compound  symmetry  theory  result  observed
CuZnAl  P$\bar{3}$m1, no. 164  DFT-r2SCAN  ρ 6.42 g/cc; energy relative to competing phases 138 meV/atom; atomisation energy per atom 3.01 eV atom⁻¹; D(E$_F$) 0.30 per eV per atom  -
TlVO$_2$(TeO$_3$)  Cc, no. 9  DFT-r2SCAN  ρ 5.74 g/cc; energy relative to competing phases 40 meV/atom; atomisation energy per atom 4.59 eV atom⁻¹  TlVO2(TeO3) (Pna21): density 6.103 g/cm³ (single crystal, calculated from X-ray cell, X-ray diffraction)
Sr3Ag2O4Cl2  I4/mmm  DFT-r2SCAN  ρ 5.28 g/cc; energy relative to competing phases -5 meV/atom; atomisation energy per atom 4.29 eV atom⁻¹; D(E$_F$) 0.12 per eV per atom  -
VMnFe2Co2  P3m1  DFT-PBE  enthalpy of formation -0.03 eV atom⁻¹  -